Simulation summary

Task: estimate the r2SCAN+rVV10 result for C18H12N2O2 (P-1, no. 2).
Answer: electron occupation of the 2p subshell per carbon atom 2.8, occupied C 2p band centre relative to the VBM -4.84 eV, electron occupation of the 1s subshell per hydrogen atom 0.7, occupied H 1s band centre relative to the VBM -5.89 eV, electron occupation of the 2p subshell per oxygen atom 4.0 and occupied O 2p band centre relative to the VBM -5.59 eV

Task: estimate the r²SCAN result for K3La(AsO4)2 (P21, no. 4).
Answer: electron occupation of the 3p subshell per potassium atom 6.0, occupied K 3p band centre relative to the VBM -11.31 eV, electron occupation of the 5d subshell per lanthanum atom 1.1, occupied La 5d band centre relative to the VBM -2.64 eV, electron occupation of the 4f subshell per lanthanum atom 0.2 and occupied La 4f band centre relative to the VBM -1.57 eV